According to DFT (LDA), a neutral vacancy on the bismuth sublattice (V<sub>Bi</sub>) in indium bismuth telluride (In<sub>3</sub>BiTe<sub>4</sub>) (I4/mmm) (32-atom cell, from the pure elements) (remark: doubtful: it includes the strain energy of another functional's geometry) has a formation energy E<sub>f</sub> of 0.41 eV.
According to DFT-HSE06, a neutral vacancy on the aluminum sublattice (V<sub>Al</sub>) (site 2 of 6) in ordered Ta<sub>0.25</sub>Nb<sub>0.75</sub>Al<sub>3</sub> (P2/m) (32-atom cell, from the pure elements) (remark: doubtful: it includes the strain energy of another functional's geometry) has a formation energy E<sub>f</sub> of 3.23 eV.
According to AM05, a silver substitutional on rhodium (Ag<sub>Rh</sub>) in L21 Rh<sub>2</sub>NiSn (1 in 16) (remark: doubtful: the average over energy may be far from the value at the Fermi level itself, and can even change the other way) has a near-E<sub>F</sub> spin polarization of -36.27 %.
At the PET-OMat-S (machine-learned potential) level, VCr3Al5 (Imm2) shows a θ<sub>D</sub> from elastic constants of 484.4 K.
According to DFT-PBEsol, intermetallic CrIrCo<sub>2</sub>(110) surface (Cmcm) (8.8 Å film) (remark: doubtful) has a γ<sub>surf</sub> of 3.16 J/m².
At the optPBE-vdW level, tantalum tungsten sulfide (TaWS<sub>4</sub>) (Pmma) shows an atomic volume of 19.6 Å^3/atom.
According to DFT-HSE06, a molybdenum substitutional on niobium (Mo<sub>Nb</sub>) in niobium sulfide (Nb<sub>3</sub>S<sub>4</sub>) (P6<sub>3</sub>/m) (1 in 12) has a D(E) averaged from about 0.4 eV below to about 0.4 eV above E<sub>F</sub> of 0.250 states/eV per atom.
At the rev-vdW-DF2 level, TaWS<sub>3</sub>Se (Pm) (remark: doubtful: it includes the strain energy of another functional's geometry) shows a ΔE<sub>f</sub> of -1.02 eV/atom.